Computed values

1. NiZrSi (P$\bar{6}$2m, #189): vdW-DF-C09 density of states within about 0.2 eV of the Fermi level 0.551 states/eV per atom